Simulation summary

## Ge$_{3}$AsP$_{2}$ (C2/m, #12), indium at the germanium position (In$_{\mathrm{Ge}}$) (next to 1 Ge and 3 P), 1 of 18 replaced
HISS results
max. atomic spin moment m$_{s}$: 0.082 μ_B

## SnNa$_{2}$Cl$_{4}$ (Cmmm, #65)
HSE06 hybrid DFT results
average volume per atom: 27.8 Å³ per atom

## Sr$_{3}$NaSb$_{2}$H (Immm, #71)
DFT-LDA results
electron effective mass m*: 0.68 m_0

## CuAsO$_{4}$ (I4$_{1}$md, #109), (110)-oriented surface, 6.7-Å-thick slab
v2-sregTM results
theoretical E$_{g}$: 0.35 eV